Computed values

According to HSE06, Fr2Mn2BrCl5 in Amm2 (remark: not the ground state) has a length of lattice vector a of 6.383 Å, a unit-cell parameter b of 7.604 Å, a lattice constant c of 13.15 Å, a volumetric mass density of 4.232 g/cm3, a ⟨dNN⟩ of 2.807 Å and a shortest center-to-vertex distance in the Br coordination polyhedron of 2.719 Å.

At the rVV10 level, LaYLuF3Br6 in Cm shows a bulk elastic modulus of 25 GPa.

At the HSE06 level, Sr3Zn3BiAs2H3 in R3 (pressure: 2.5 GPa) shows a lowest Γ-point phonon frequency excluding acoustic modes (imaginary reported as negative) of 72.28 cm⁻¹.

At the PBEsol level, YSc3InN5 in Imm2 (remark: without LO-TO splitting) shows a maximum zone-center phonon frequency (no LO-TO splitting) of 608 cm⁻¹.